Simulation summary

compound & symmetry & method & remark & softest optical mode frequency at q = 0 (negative if unstable) [cm⁻¹] \\
\hline
Sr5Te3SSe & Cm, #8 & SevenNet-0 (machine-learned potential) & - & 42.96 \\
LaPb2 & I41/amd, #141 & GAM & - & -28.54 \\
FeRhPt4 & Amm2, #38 & r²SCAN & doubtful & 71.88 \\
Cd4ZnTe5 & I-4m2, #119 & r²SCAN & - & 30.10 \\